* gas-phase dissociative ionization e⁻ + GeMe2F2 → GeMe2F⁺ + F + 2 e⁻: CCSD(T)//ωB97X-D3(BJ) (remark: not checked against measurements) thermochemical onset at 0 K 12.86 eV
* gas-phase dissociative electron attachment e⁻ + 1-C4H8 → allyl + CH3⁻, parent molecule: 1-butene, allyl: allyl radical: r²SCAN-D4//ωB97X-D3(BJ) (remark: not checked against measurements) thermochemical onset at 0 K 2.86 eV
* electron-impact cracking of Ir(CO)3(NO) gas to Ir(CO)2(NO)⁺ + CO + 2e⁻: B2GP-PLYP-D3(BJ)//ωB97X-D3(BJ) (remark: not checked against measurements) thermochemical onset at 0 K 10.64 eV
* dissociative electron ionisation of an isolated TaBr molecule into Ta⁺, neutral Br and 2 outgoing electrons: CCSD(T)//ωB97X-D3(BJ) (remark: not checked against measurements; a ground state's spin is unsure; an atom's spin-orbit lowering may be too small) thermochemical onset at 0 K 11.20 eV
* the gas-phase dissociative electron attachment e⁻ + HfCpH3 → HfCpH2⁻ + H: ωB97M-V//ωB97X-D3(BJ) (remark: not checked against measurements; a ground state's spin is unsure) thermochemical onset at 0 K 3.01 eV
* gas-phase ion-pair formation e⁻ + Se(OMe)2 → Se(OMe)⁻ + OCH3⁺ (rearranged) + e⁻: ωB97M-V//ωB97X-D3(BJ) (remark: not checked against measurements) thermochemical onset at 0 K 7.73 eV
* gas-phase dipolar dissociation e⁻ + FeBr(CO)4 → FeBr(CO)3⁻ + CO⁺ + e⁻: ωB97M-V//ωB97X-D3(BJ) (remark: not checked against measurements; the double hybrid and the other functionals disagree) thermochemical onset at 0 K 12.58 eV
* appearance of Br⁺ from gaseous BFBr2 under electron impact (co-products: BFBr + 2 e⁻): PBE0-D3(BJ)//ωB97X-D3(BJ) (remark: not checked against measurements) thermochemical onset at 0 K 16.02 eV
* the gas-phase dissociative electron attachment e⁻ + GeClI2 → GeI2 + Cl⁻: B2GP-PLYP-D3(BJ)//ωB97X-D3(BJ) (remark: not checked against measurements) thermochemical onset at 0 K -1.32 eV
* the gas-phase ion-pair formation e⁻ + MnO(OH) → MnO⁺ + OH⁻ + e⁻: B2GP-PLYP-D3(BJ)//ωB97X-D3(BJ) (remark: not checked against measurements) thermochemical onset at 0 K 10.46 eV
* the gas-phase dissociative ionization e⁻ + PtO(OH) → Pt(OH) + O⁺ + 2 e⁻: r²SCAN-D4//ωB97X-D3(BJ) (remark: not checked against measurements) thermochemical onset at 0 K 18.53 eV
* gas-phase ion-pair formation e⁻ + SH(OiPr) → SH⁻ + OiPr⁺ (rearranged) + e⁻: r²SCAN-D4//ωB97X-D3(BJ) (remark: not checked against measurements) thermochemical onset at 0 K 5.87 eV
* gas-phase DEA reaction e⁻ + BiO → Bi + O⁻: CCSD(T)//ωB97X-D3(BJ) (remark: not checked against measurements) thermochemical onset at 0 K 2.23 eV
* gas-phase dissociative electron attachment e⁻ + GeMe(NH2)3 → GeMe(NH2)2⁻ + NH2: PBE0-D3(BJ)//ωB97X-D3(BJ) (remark: not checked against measurements) thermochemical onset at 0 K 2.36 eV
* reaction IrO2F2(g) + e⁻ → IrOF2⁺(g) + O(g) + 2e⁻: CCSD(T)//ωB97X-D3(BJ) (remark: not checked against measurements; some of this molecule's thresholds have a large triples correction) thermochemical onset at 0 K 13.55 eV
* the gas-phase ion-pair formation e⁻ + BH2(SiH3) → BH(SiH3)⁺ + H⁻ + e⁻: B2GP-PLYP-D3(BJ)//ωB97X-D3(BJ) (remark: not checked against measurements) thermochemical onset at 0 K 11.22 eV